compound & system & theory & remark & average Al–O bond length over 4 bonds to the defect Al [Å] \\
\hline
B4 zinc oxide & copper–aluminum defect pair (Cu$_\text{Zn}$–Al$_\text{Zn}$), charge state 0, C1 symmetry & PBEsol at r2SCAN's lattice & the structure may be metastable in r2SCAN & 1.798 \\